Simulation summary

formula; system; functional; remark; surface excess energy per unit area relative to the parent crystal, averaged over both sides [J/m²]; energy with respect to the bulk monoclinic (P21/c) phase [meV per cation]; magnitude of the vacuum potential step across the slab [eV]
isolated slab with 8 metal-atom layers built from bulk non-polar Pbcn ZrO2 in the (001) orientation; indices based on a 5.0 × 5.6 × 5.2 Å unit cell, bare surfaces; LDA on r²SCAN+rVV10 geometries; "not checked against measurements; the Pbcn crystal isn't quite a minimum; the film left that phase as it relaxed, and what it became depends on the search"; 1.397; 505.9; 0.00